DFT results

RbK2H2F (space group I4/mmm), +1.5% (001) biaxial strain, out-of-plane dimension fixed by DFT-r2SCAN → strain-induced change in total energy 1.512 meV per atom, mean in-plane stress σ∥ (positive = tensile) 0.691 GPa
AlIn2AuO6 (space group P-1) by MACE-MPA-0 (machine-learned potential) → isotropic shear modulus μ (Hill approximation) 62.79 GPa, E_VRH 165.3 GPa, Poisson's ratio (Voigt–Reuss–Hill average) 0.316, polycrystalline longitudinal sound velocity 5.471 km s⁻¹, vt (polycrystal) 2.837 km s⁻¹, Debye temperature derived from elastic moduli 416.4 K
HfZr2SiO8 (space group I-42m), pressure: 20 GPa by DFT-PBEsol → average volume per atom 10 Å³ per atom
Mo5W (space group P4/mmm), cell parameters taken from Ta5W by HISS → calculated bandgap energy 0.0 eV
zirconium germanate (space group Cmmm), uniaxial [100] strain of -1.5% by DD-r2SCANH → calculated bandgap energy 3.8 eV
Pb3CdS2Se2 (space group R3m) by SCAN+rVV10 → calculated bandgap energy 0.8 eV
Ni3PtAs8 (space group R-3) by SevenNet-l3i5 (machine-learned potential) → isotropic shear modulus μ (Hill approximation) 40.67 GPa, E_VRH 110.0 GPa, maximum zone-centre vibrational frequency of the computational cell 254.4 cm^-1, mixing energy relative to PtAs2 and NiAs2 in the Pa-3 structure -0.542 meV per atom, Poisson's ratio (Voigt–Reuss–Hill average) 0.352, polycrystalline longitudinal sound velocity 4.717 km s⁻¹
CuAl3Sb2Te2 (space group P-4m2) by r2SCAN+SOC (remark: doubtful: it includes the strain energy of another functional's geometry) → heat of formation -0.3 eV atom⁻¹
Zr2Ti2PbSn (space group I4mm) by DFT-PBEsol → heat of formation -0.4 eV atom⁻¹
Hf2GaBi3 (space group P-4m2) by DFT-HSE06 (remark: without LO-TO splitting) → highest Γ-point phonon frequency 172 cm^-1
NiIr3 (space group Pm-3m) by DFT-r2SCAN (remark: doubtful) → magnetic moment per atom 0.5 μB per atom
Pb3SSe2 (space group C2/c) by DFT-HSE06 (remark: doubtful) → CBM effective mass 0.15 m0
Cu2TlAlS4 (space group I-42m) by PBEsol+U (remark: without LO-TO splitting) → highest Γ-point phonon frequency 455 cm^-1
NaGaH (space group R-3m) by DFT-r2SCAN → average volume per atom 17 Å³ per atom
Zn4InHg3Al4 (space group I4mm) by DFT-PBEsol → average volume per atom 18 Å³ per atom
ScYS3 (space group R3c) by DFT-PBEsol → heat of formation -2.0 eV atom⁻¹